Computed values

When Zn2Ga3RhO8 in R-3m, rhombohedral (temperature: 300, bands: hse06, carriers: electrons, doping: 19) is calculated with phonons at Γ and the response to a field (r2SCAN), the static permittivity, as AMSET was given it is 10.6 and the polar phonon's effective energy is 62 meV.

We ran phonons at Γ and the response to a field (r2SCAN+rVV10) on SrZn2Sb2 in Pnma (temperature: 300, bands: hse06, carriers: holes, doping: 19) and found that its static permittivity, as AMSET was given it is 25.6 and its polar phonon's effective energy is 16 meV.